Calculated properties

At the HSE06+D3 level, HfOI2 in R3m (at 0.5 GPa) shows a calculated bandgap of 1.83 eV.

At the hybrid DFT (HSE06) level, W3PtS6Se2 in #12 shows a calculated bandgap of 0.00 eV.

According to DFT (PBEsol), Cu2FeGeSe4 in Pmn21 (remark: not the ground state) has a calculated bandgap of 0.00 eV.

According to BEEF-vdW, the Sc-Hf-Co compound Sc3HfCo4 in #47 (under biaxial strain of +1.5% in the (001) plane, other dimensions fixed) has a calculated bandgap of 0.00 eV.

According to HSE03, the Au-Ag compound AuAg in #141 (initialized in the I41/amd phase) has a calculated bandgap of 0.00 eV.

According to DFT (PBEsol), Al3Te2Se2 in #12 (-0.75% equibiaxial strain in (100)) has a calculated bandgap of 0.00 eV.

At the r2SCAN+rVV10 level, Sn3Br2I4 in #164 (pressure: 2 GPa) shows a calculated bandgap of 1.66 eV.

According to DFT (r2SCAN), In5AlP6 (indium aluminum phosphide) in #6 (under biaxial strain of +2.25% in the (010) plane, other dimensions fixed) has a calculated bandgap of 1.01 eV.

At the M06-SX level, InBiSb2O8 in #82 shows a calculated bandgap of 3.40 eV.

According to DFT (PBEsol), C40 VSi2 in P6422 has a calculated bandgap of 0.00 eV. When it is measured, the band gap is 0 eV (a metal, no gap).

According to hybrid DFT (HSE06), SrIr2Si2 (strontium iridium silicide) in #139 (uniaxial strain ∥ [100]: +3%, transverse dimensions constant) has a calculated bandgap of 0.00 eV.

According to r2SCAN+D3(BJ)-ATM, C4H12F4O2Se2Sn2 in P-1 (-2.4% uniaxial strain along [100]) has a calculated bandgap of 3.99 eV.